Simulation summary

crystal  case  functional  remark  Δd_1,2/d_bulk (cation layers counted from the higher-vacuum-level face) [%]  Δd_2,3/d_bulk (cation layers counted from the higher-vacuum-level face) [%]  Δd_3,4/d_bulk (cation layers counted from the higher-vacuum-level face) [%]  Δd_4,5/d_bulk (cation layers counted from the higher-vacuum-level face) [%]  Δd_5,6/d_bulk (cation layers counted from the higher-vacuum-level face) [%]  Δd_6,7/d_bulk (cation layers counted from the higher-vacuum-level face) [%]
slab model of the antipolar orthorhombic Pbca Hf0.5Zr0.5O2 (011) surface (free-standing, 12 cation layers)  hkl relative to a 10.0 Å × 5.2 Å × 5.1 Å cell, alternating Hf and Zr cation planes, unpassivated  r2SCAN+rVV10  this method missed its lab check  -10.8  3.7  0.0  0.0  -0.3  0.2